Ba<sub>3</sub>GaN<sub>3</sub> (barium gallium nitride) in P6<sub>3</sub>/m, No. 176, (0001) surface plane, 11.4 Å slab
functional: LAK
ionization potential (IP): 2.9 eV

Pt-Cu-Al compound Pt<sub>2</sub>CuAl in P4/mmm, No. 123, neutral vacant Cu site (VCu), 32-atom supercell
functional: DFT (PBE)
mean outward relaxation of the nearest neighbours around the defect: -0.033 Å
maximum host-atom displacement Δr<sub>max</sub>: 0.054 Å